First-principles data

Compound  Symmetry  Case  Theory  Remark  Result
gaseous VI⁺  -  cation of: vanadium monoiodide  ωB97M-V//ωB97X-D3(BJ)  -  ground-state multiplicity 4
layer-doped t-ZrO$_2$ (P42/nmc, Y cation fraction 6.25%, adjacent cation planes parallel to the polar phase's ac plane filled in succession, charge compensated by vacancies on 1.56% of the O sublattice)  -  stress-free, Zr30Y2O63 cell  DFT (LDA)  -  average high-frequency dielectric constant ε$_∞$ 5.51
a-InGaZnO$_4$ at a low density of 5.24 g/cm³  -  Ga atom (bonded to 4 O; 3.91 Å from the defect) at interstitial H (charge -1; as H on metal; nearest metals Zn at 1.6 Å, Zn at 1.8 Å, Zn at 3.3 Å, Ga at 3.4 Å and Ga at 3.7 Å)  DFT-r2SCAN  not checked against measurements; a learned potential made the glass; usually not the lowest form at this charge; without the cell's charged background, about 0.2 eV higher per unit of positive charge; with the core hole its sign may differ  initial-state Ga 1s binding energy relative to the average for gallium in the defect-free film -0.41 eV; initial-state Ga 1s core-level shift (CLS) from the same atom's binding energy in the pristine structure -0.05 eV
pair of neutral Br and Mo atoms in vacuum  -  lowest electronic state found, head-on collision, by centre-of-mass energy  scalar-relativistic r2SCAN  not checked against measurements  minimum approach distance at an energy of 1 eV 1.870 Å; minimum approach distance at an energy of 3 eV 1.796 Å; minimum approach distance at an energy of 10 eV 1.635 Å; minimum approach distance at an energy of 30 eV 1.417 Å; minimum approach distance at an energy of 100 eV 1.140 Å; minimum approach distance at an energy of 300 eV 0.885 Å
periclase (magnesium oxide)  -  H$_{\mathrm{i}}$-H$_{\mathrm{i}}$ associate, charge +1, spin 1/2, about D2h symmetry, nucleus: Mg with 2 H at 1.91 Å and 4 O at 1.95 to 2.07 Å, 2.51 Å from the atom with the most spin, mean of 2 alike  DD-PBE0 on HSE06 geometries  this charge is never the stable one  C$_Q$(²⁵Mg) 3.64 MHz; Voronoi atomic spin population ρ 0.022 electrons
Ru2Si  Pnma  (011) top surface, current along [100], single crystal with fully diffuse surfaces  r2SCAN + a Boltzmann size-effect model  not checked against measurements; its bulk resistivity comes from a calculation that missed its lab check  film resistivity ρ at t = 5 nm, T = 295 K 79.8 μΩ-cm; film resistivity ρ at t = 10 nm, T = 295 K 68.0 μΩ-cm; film resistivity ρ at t = 20 nm, T = 295 K 62.3 μΩ-cm
loss of one O atom from adsorbed MoOI$_2$ to the surface, forming MoI$_2$* and O*, on Si-terminated MoSi$_2$(112) in the tetragonal phase  -  -  harmonic transition-state theory on rev-vdW-DF2  this method missed its lab check on barriers  decadic logarithm of the forward rate coefficient in s⁻¹ at 200 °C 9.4; decadic logarithm of the forward rate coefficient in s⁻¹ at 300 °C 10.0; decadic logarithm of the forward rate coefficient in s⁻¹ at 400 °C 10.5; log10 of the backward rate constant in site⁻¹ s⁻¹ at 300 °C and unit coverages 5.0
the gas-phase dissociation Mg(OEt)2 → Mg(OEt) + OEt  -  -  r2SCAN-D4//ωB97X-D3(BJ)  not checked against measurements; a structure keeps a stray imaginary mode  energy required to break the bond at T = 0 K 3.72 eV
wurtzite AlN  P63mc  interstitial Ni, with the pure elements as reservoirs  r2SCAN with HSE06 band edges  a lower state may be missing; not checked against measurements  defect formation energy E^f for a mid-gap Fermi level 5.38 eV; q minimizing the formation energy E$_f$(q) at E$_F$ = E$_g$/2 above the VBM 0.00 e
(010)-oriented monoclinic ZrO$_2$ between two (001)-oriented TiN electrodes with O added at an areal density of 5.5 nm⁻²  -  Ti atom (bonded to 6 N at 2.11 to 2.17 Å; 4.3 Å into the electrode from the electrode's outer plane) in a stack  PBEsol ΔSCF on r2SCAN geometries  atoms' shifts narrowly missed their lab check; one small model of the interface  E$_B$(Ti 2p3/2) relative to E$_F$, calibrated to one measured peak 455.49 eV; Ti 2p core-level shift (CLS) with respect to the mean line inside the electrode 0.00 eV; initial-state Ti 2p CLS (vs. electrode interior average) 0.00 eV; final-state (screening) contribution to the Ti 2p binding-energy shift, referenced to the electrode-interior average 0.00 eV
SiC  P63mc  Al on Si's site at the single Shockley stacking fault (4,2) on (0001), 6H polytype, Zhdanov numbers counted towards the Si face, charge -1  HSE06 on r2SCAN geometries  not checked against measurements  dopant segregation energy at the site closest to the fault plane, taken from the side of the polar fault with the lower dopant energy, negative values meaning segregation is favored 0.004 eV; dopant segregation energy at the most favorable site near the fault, taken from the side of the polar fault with the lower dopant energy, negative values meaning segregation is favored -0.045 eV
gaseous SbS2  -  name: antimony disulfide  ωB97M-V//ωB97X-D3(BJ)  -  S 3p component of the MO hosting the attached electron after geometry relaxation of the anion 86 %; Sb 5p component of the MO hosting the attached electron after geometry relaxation of the anion 6 %; Sb 5s component of the MO hosting the attached electron after geometry relaxation of the anion 5 %; rms radius of the anion orbital holding the extra electron after geometry relaxation 2.0 Å
bare TiN(100)  -  reaction [C6H5N]H* + MoF6 → [C6H5N]MoF5* + HF at a full inhibitor layer of aniline (bound by aniline → C6H6N* + ½ H2; 4.5 per nm²), 1.78 nm² cell  rev-vdW-DF2//r2SCAN+rVV10  not checked against measurements; from a constrained structure, not a true saddle; the top may be a constrained point on the way into the layer  apparent barrier (transition state vs. separated reactants) 1.00 eV
α-quartz SiO2  P3221  Na on Si's site  G0W0 from r2SCAN + r2SCAN relaxation energies  the host's gap may be too narrow; the carriers probably lie mostly on the host's atoms; not converged with the cell's size; not checked against measurements  (+1/0) charge transition level above the VBM 4.01 eV; (0/-1) charge transition level above the VBM 3.94 eV
loss of one H atom from adsorbed SiH$_3$F to the Ir(211) surface, leaving SiH$_2$F* and H*  -  -  harmonic transition-state theory on r2SCAN+rVV10//rev-vdW-DF2  the same calculation in rev-vdW-DF2 missed its lab check on barriers; it probably has a faster way to split; no saddle was found on the path  decadic logarithm of the forward rate coefficient in s⁻¹ at 200 °C 13.0; decadic logarithm of the forward rate coefficient in s⁻¹ at 300 °C 13.0; decadic logarithm of the forward rate coefficient in s⁻¹ at 400 °C 13.1; log10 of the reaction probability per incident gas molecule at 300 °C 0.0
the reaction BH2Cl* → BHCl* + H* on Cu(111)  -  -  r2SCAN+rVV10//rev-vdW-DF2  the same calculation in rev-vdW-DF2 missed its lab check  activation energy from the adsorbed reactant 0.60 eV; transition-state energy relative to the gas-phase reactant -0.79 eV
NH$_3$ adsorbed on the nitrogen-terminated (10$\bar{1}$1) face of epsilon-phase TaN  -  -  rev-vdW-DF2  this method missed its lab check on binding energies  free energy of adsorption with harmonic vibrational contributions at 200 °C and 10 Pa -0.53 eV; free energy of adsorption with harmonic vibrational contributions at 300 °C and 10 Pa -0.31 eV; free energy of adsorption with harmonic vibrational contributions at 400 °C and 10 Pa -0.08 eV
amorphous phase of In-Ga-Zn-O with 2:1:1 cation stoichiometry  -  O atom (bonded to 2 In and 1 Ga at 1.86 to 2.26 Å), defect-free, quenched sample 7  HSE06 on r2SCAN geometries  such values missed their lab check; a learned potential made the glass  ¹⁷O quadrupolar coupling constant C_Q 5.58 MHz
near-interface Si dangling bond with two Si and one Ge back-bonds in the HfO$_2$/SiO$_2$/Si-strained Si$_{0.75}$Ge$_{0.25}$(001) stack  -  0.5 Å into the Si0.75Ge0.25 from interface 1, the upper (001) face of Si0.75Ge0.25 against SiO2  DFT-HSE06  one site in one model; this method failed its lab check on Si and SiC  Franck–Condon (vertical) charge transition level, 0 → -1, above the Si$_{0.75}$Ge$_{0.25}$ valence band edge 0.93 eV; reorganisation energy released in charge state -1 after vertical charge transition from 0 0.36 eV; Franck–Condon (vertical) charge transition level, -1 → 0, above the Si$_{0.75}$Ge$_{0.25}$ valence band edge 0.14 eV; reorganisation energy released in charge state 0 after vertical charge transition from -1 0.43 eV; mass-weighted structural difference between the equilibrium geometries in charge states 0 and -1 3.1 amu^½ Å
Al-terminated Al$_3$Ti(110) slab with one Zn atom substituted for Al in its uppermost atomic plane  -  -  BEEF-vdW on rescaled rev-vdW-DF2 geometries  the same calculation in rev-vdW-DF2 missed its lab check on pure metals  substitution energy E$_{sub}$ (Zn on the Al site, elemental solid reference states) 0.21 eV; segregation energy E$_{seg}$ with respect to the same type of site at a depth of 5.4 Å (negative if this site is favoured) -0.33 eV
MoOF4 adsorbed on Mo(321)  -  -  r2SCAN+rVV10//rev-vdW-DF2  the same calculation in rev-vdW-DF2 missed its lab check on binding energies; some starts fell apart, so it may be short-lived  free energy of adsorption with harmonic vibrational contributions at 200 °C and 10 Pa -3.74 eV; free energy of adsorption with harmonic vibrational contributions at 300 °C and 10 Pa -3.46 eV; free energy of adsorption with harmonic vibrational contributions at 400 °C and 10 Pa -3.19 eV
gaseous OsBr3⁺  -  triplet, cation of: osmium tribromide  ωB97X-D3(BJ)  -  Os Hirshfeld charge 0.34 e; Hirshfeld charge q(Br) per atom 0.22 e; unpaired spin population on osmium from Hirshfeld analysis 1.50; Hirshfeld ρ$_s$ per Br atom 0.17
CH$_3$CH* dissociation into CH$_3$* and CH* on Rh(111)  -  -  optB88-vdW//rev-vdW-DF2  the same calculation in rev-vdW-DF2 missed its lab check  activation energy from the adsorbed reactant 0.90 eV
(100)-oriented Si$_{0.5}$Ge$_{0.5}$ with every surface dimer passivated as Si–OH and Ge–H, on alternate sides of the dimer row  -  etch step (*Ge)(*GeH)(*Si)Si(OH) + HF(g) + HF(g) → (*GeH)(*Si)SiF(OH) + *GeH + HF(g) (HF breaking the Si-Ge back bond, with a second HF as the proton's relay), at the Si that starts bonded to O at 1.66, Si at 2.36, Ge at 2.39 and Ge at 2.47 Å, whose 2.39 Å bond breaks, 1.22 nm² cell  transition-state theory on HSE06-D3(BJ)//r2SCAN+rVV10  r2SCAN+rVV10 missed its lab check on barriers; one random arrangement of the alloy  log₁₀ of the surface reaction rate constant k (s⁻¹) from the adsorbed state at 25 °C -15.8; log₁₀ of the surface reaction rate constant k (s⁻¹) from the adsorbed state at 250 °C -3.5; log₁₀ of the surface reaction rate constant k (s⁻¹) from the adsorbed state at 600 °C 3.1